First-principles data

Formula; Space group; Functional; Remark; Heat of formation [eV/atom]
YTiIr2Al intermetallic; I-4m2, No. 119; AM05; -; -0.8
SrSbAs2; C2/m, No. 12; vdW-DF2; -; -0.5
B4AsSb3; R3m, No. 160; LDA; doubtful: it includes the strain energy of another functional's geometry; 0.3
TaW2MoAs4; Pmm2; SCAN; -; -0.1
Sn4HgPbS2Te4; Cm; r2SCAN; -; -0.3
LaNi2In intermetallic; R-3m, No. 166; SevenNet-l3i5 (machine-learned potential); -; -0.4
HfNb2Se5Te; Cm, No. 8; rVV10; -; -0.9
HfInSeS; R3m, No. 160; MACE-MPA-0 (machine-learned potential); -; -1.0
CaZnIn5 intermetallic; P4/mmm, No. 123; r2SCAN; -; -0.2
CaY2Pt2Au intermetallic; I4mm, No. 107; revTPSS; doubtful: it includes the strain energy of another functional's geometry; -0.9
Li2TiF6 (lithium titanium fluoride); Fm-3m, No. 225; PBEsol; -; -3.0
TaAu3 intermetallic; P-6m2, No. 187; rMS-RPBEl; doubtful: it includes the strain energy of another functional's geometry; 0.0
PbAgBi; P63mc; HSE06; -; 0.0
LiHfCu4 intermetallic; F-43m, No. 216; BEEF-vdW; -; -0.1
V4PdZn intermetallic; P4/mmm, No. 123; rSCAN; doubtful: it includes the strain energy of another functional's geometry; -0.1
FrPbF3 (francium lead fluoride); R3c, No. 161; rev-vdW-DF2; doubtful: it includes the strain energy of another functional's geometry; -2.6